[GGA-PBEsol] TaNb₂BiO₁₀ (#8), at a pressure of 8 GPa (remark: doubtful): computed bandgap = 1.2 eV
[SCAN+rVV10] beta1-Cu3Al (Fm-3m), -1.5% biaxial strain in the (110) plane: computed bandgap = 0.0 eV
[BEEF-vdW] BeCu₂PbSe₄ (#40): computed bandgap = 0.0 eV
[rMS-RPBEl] MgMnRhPt (#216): computed bandgap = 0.0 eV